Simulation summary

When an inhibitor layer of 1-hexene (bound by BuCHCH2 + H* → C6H13*) on amorphous SiO₂ surface with an OH density of 4.1 nm⁻² (1.45 nm² surface unit cell) is calculated with optB88-vdW//r2SCAN+rVV10 (remark: r2SCAN+rVV10 missed its lab check on layers' densities and losses; one patch of a glass that a learned potential made; the slab has a lower form; this layer may not form), the reaction energy per molecule for raising the grafting density from 0 to 0.7 nm⁻² is -1.40 eV, the reaction energy per molecule for raising the grafting density from 0.7 to 1.4 nm⁻² is -1.16 eV, the reaction energy per molecule for raising the grafting density from 1.4 to 2.1 nm⁻² is -1.25 eV, the reaction energy per molecule for raising the grafting density from 2.1 to 2.8 nm⁻² is -1.14 eV, the reaction energy per molecule for raising the grafting density from 2.8 to 3.4 nm⁻² is -0.94 eV and the reaction energy per molecule for raising the grafting density from 3.4 to 4.1 nm⁻² is -0.19 eV.
When Pt_6/ML-MoS₂ (ML = monolayer) (non-reacted adsorption configuration) is calculated with r2SCAN+rVV10 (remark: this method missed its lab check), the energy of the heaped or upright form less the flat-lying form is -1.21 eV.
We ran DFT-r2SCAN on V_O-mediated C_O diffusion in bixbyite indium oxide [Ia3̄, #206] (path: the lowest for long-range travel, charge 0) (remark: depends on the cell's size; not checked against measurements) and found that its E_mig is 2.01 eV.
We ran PBE0-D3(BJ)/SMD//B3LYP-D4 on the aqueous oxidation of the Ga-P bond of Ga(OH)2(H2O)-PH2 (a cluster model of GaP) by HO2⁻ (3 further explicit waters, etchant at 1 mol/L, an alternative to the lowest path found, multistep oxidation) (remark: this method missed its lab check; the metal has fewer neighbors than in many solids, so may react far more easily than its film; the metal may hold too few waters; ωB97M-V's barriers on metals are below measured ones) and found that its Gibbs free energy of activation ΔG‡ at 25 °C for the greatest climb from the reactants or any previously reached minimum is 88.4 kJ mol⁻¹.
We ran DFT-PBEsol on hafnium interstitial migration in zincite (zinc oxide) (path: the lowest for long-range travel within one plane, charge +4) (remark: not checked against measurements) and found that its lowest principal component of the activation elastic dipole tensor, transition state minus the orientation average of the ground state (positive if the crystal expands) is -5.2 eV, its middle eigenvalue of ΔP = P_saddle − ⟨P_ground state⟩, with ⟨ ⟩ the average over orientations (positive for lattice expansion) is -1.1 eV and its highest principal value of the activation elastic dipole tensor (saddle point minus orientation-averaged ground state, positive for expansion) is 5.4 eV.
When the transition state for diffusion of H into the Mo(110) surface (1.8 H atoms/nm², between its most stable site on the surface and that up to 2.15 Å deep) is calculated with rev-vdW-DF2, the lower of the two H vibrational frequencies perpendicular to the path (host atoms fixed) is 1372 1/cm and the larger of the two hydrogen normal-mode frequencies transverse to the reaction path with the host immobilized is 1720 1/cm.
When the reaction Mg* + F* + SiBr4(g) → MgBr* + SiFBr3(g) at a top Mg atom (originally bonded to 5 F) on MgF₂(110) facet (surface unit cell of 1.58 nm²) is calculated with rev-vdW-DF2//r2SCAN+rVV10 (remark: not checked against measurements; a state may be metastable), the ligand uptake energy (negative = exothermic) is 0.56 eV.
When an In atom (bonded to 5 O at 2.05 to 2.20 Å) in amorphous InGaZnO₄ generated with a cooling rate of 270 K/ps (no defects, quench #7) is calculated with DFT-r2SCAN (remark: such values missed their lab check, which had only other elements; a learned potential made the glass; the sign means little, as η is near 1), the C_Q (e²qQ/h) of ¹¹⁵In is 186 MHz and the EFG asymmetry parameter η is 0.95.
We ran HISS on the Zn_Si–B_Si complex in c-silicon (total magnetic moment 1 μB for q = 0 and 0 μB for q = -1) (remark: the spin is unsure; such barriers missed their lab check, and real ones can be far lower) and found that its activation barrier for capture of an electron at charge 0, Marcus model is 1.22 eV and its Marcus barrier for hole capture in charge state -1 is 0.05 eV.
We ran DFT-r2SCAN on an O atom (bonded to 2 In and 2 Zn; 3.92 Å from the defect) at an O vacancy holding one H (charge +1; as H on metal; the missing O was bonded to 2 In and 2 Zn; nearest metals Zn at 2.0 Å, Zn at 2.1 Å, In at 2.1 Å, In at 2.4 Å and Zn at 3.4 Å) in amorphous In-Zn oxide (In:Zn = 1:2) (remark: not checked against measurements; a learned potential made the glass; without the cell's charged background, about 0.2 eV higher per unit of positive charge; with the core hole its sign may differ) and found that its O 1s binding energy shift in the initial-state approximation, relative to the O mean in the pristine film is 0.30 eV and its initial-state chemical shift of the O 1s XPS binding energy from the same atom's defect-free value is 0.06 eV.
When the gas-phase dissociative electron attachment e⁻ + SiHClI → SiHCl + I⁻ is calculated with r2SCAN-D4//ωB97X-D3(BJ) (remark: not checked against measurements), the minimum energy thermochemically required for the reaction at 0 K is -0.75 eV.
We ran r2SCAN on r2SCAN+rVV10 geometries on a freestanding (111) membrane of 5 cation layers taken from the rhombohedral R3 polymorph of HfO₂ (indexed on a 5.1 × 5.1 × 5.1 Å cell, with 2 H2O taken up on each face per 44 Å² cell, faces named by its polarization as cut) (remark: not checked against measurements) and found that its energy of the uncleaved crystal above the bulk monoclinic phase (space group P21/c) is 203.7 meV per cation.